The reaction SiCl3* + H* → SiCl2* + HCl(g) (elimination from an adsorbed fragment; the group's Cl leaves with the other site's H) at neighbouring atoms of two dimers in one row (Si-SiCl3 and Si-H) on otherwise H-terminated Si(001)-(2×1) (2.36 nm² supercell) was studied in r²SCAN+rVV10, where its Cl-H distance at the transition state (a bond that the reaction forms) equals 1.40 Å, its Si-Cl distance at the transition state (a bond that the reaction breaks) equals 3.05 Å, its Si-H distance at the transition state (a bond that the reaction breaks) equals 1.99 Å and its lower bound on the transition state's imaginary frequency equals 217 cm-1.

The reaction SiH2Cl* + H* → SiH2* + HCl(g) (elimination from an adsorbed fragment; the group's Cl leaves with the other site's H) at two bonded surface atoms (Ge-SiH2Cl and Ge-H) on hydrogen-passivated germanium (110) surface outside the reaction site (1.36 nm² supercell) was studied in r²SCAN+rVV10, where its Cl-H distance at the transition state (a bond that the reaction forms) equals 1.44 Å, its Si-Cl distance at the transition state (a bond that the reaction breaks) equals 2.75 Å, its Ge-H distance at the transition state (a bond that the reaction breaks) equals 1.99 Å and its lower bound on the transition state's imaginary frequency equals 181 cm-1.

The reaction SiHCl* → Si* + HCl(g) (elimination from an adsorbed fragment; the group's Cl leaves with one of its own H atoms) bridging the two atoms of one dimer (Ge and Ge) on otherwise H-covered Si(001)-2×1, with its top layer of Ge (2.36 nm² cell) was studied in r²SCAN+rVV10, where its Cl-H distance at the transition state (a bond that the reaction forms) equals 1.47 Å, its Si-Cl distance at the transition state (a bond that the reaction breaks) equals 2.59 Å, its Si-H distance at the transition state (a bond that the reaction breaks) equals 1.76 Å and its lower bound on the transition state's imaginary frequency equals 590 cm-1.